First-principles data

formula & symmetry & case & method & remark & result \\
\hline
GaAs (gallium(III) arsenide) & F-43m & iron on the gallium sublattice at the Ga-core 90° Shockley partial dislocation, Burgers vector 1/6⟨112⟩, line along ⟨110⟩, glide plane (111), core structure: glide set, with the double-period reconstruction, one defect per 16.0 Å of line & HSE06 on r2SCAN geometries & not checked against measurements; includes the potential of a charged line, which depends on the cell & core-site defect level (+1/-1) above bulk E_v 0.66 eV \\
Si & Fd-3m & interstitial Ta at the Lomer edge dislocation, Burgers vector 1/2⟨110⟩, line along ⟨110⟩, glide plane (001), core structure: 5/7 ring, one defect per 15.4 Å of line & r2SCAN & not checked against measurements; the crystal between the cell's cores is strongly sheared & core-site defect level (0/-1) above bulk E_v 0.26 eV; bulk defect level (+2/+1) above E_v 0.13 eV; bulk defect level (+1/0) above E_v 0.27 eV; bulk defect level (0/-1) above E_v 0.65 eV \\
SiC (silicon carbide) & P63mc & Si vacancy at the C core of the Frank partial of vacancy type, 4H polytype, Burgers vector 1/4[0001], line along ⟨11-20⟩, fault plane (0001), lowest core structure found, one defect per 12.3 Å of line & HSE06 on r2SCAN geometries & not checked against measurements; a neighbour fills the vacancy at the core or in the bulk & bulk defect level (+1/-1) above E_v 2.05 eV; bulk defect level (-1/-2) above E_v 2.41 eV; bulk defect level (-2/-3) above E_v 2.68 eV \\
GaN (gallium(III) nitride) & P63mc & Cr_Ga at an (a+c)-type threading mixed dislocation, Burgers vector 1/3⟨11-23⟩, line along [0001], glide plane (1-100), lowest core structure found, one defect per 10.4 Å of line & HSE06 on r2SCAN geometries & not checked against measurements & bulk defect level (0/-1) above E_v 3.01 eV \\
C (carbon) & Fd-3m & V_C at an undissociated 60° perfect dislocation, Burgers vector 1/2⟨110⟩, line along ⟨110⟩, glide plane (111), core structure: glide set, with a 5/7 ring and its core atoms paired along the line, one defect per 10.1 Å of line & HSE06 on r2SCAN geometries & not checked against measurements & bulk defect level (-1/-2) above E_v 4.81 eV \\
GaP (gallium(III) phosphide) & F-43m & substitutional Mn on the Ga site at the P-core 30° Shockley partial, Burgers vector 1/6⟨112⟩, line along ⟨110⟩, glide plane (111), core structure: glide set, with its core atoms paired along the line, one defect per 15.4 Å of line & r2SCAN & not checked against measurements & bulk defect level (+1/0) above E_v 0.01 eV; bulk defect level (0/-1) above E_v 0.26 eV \\
Ge (germanium) & Fd-3m & Co dopant on the Ge lattice site at the Shockley partial with 90° between its line and Burgers vector, Burgers vector 1/6⟨112⟩, line along ⟨110⟩, glide plane (111), core structure: glide set, with the double-period reconstruction, one defect per 16.1 Å of line & r2SCAN & not checked against measurements & bulk defect level (0/-1) above E_v 0.12 eV; bulk defect level (-1/-2) above E_v 0.24 eV \\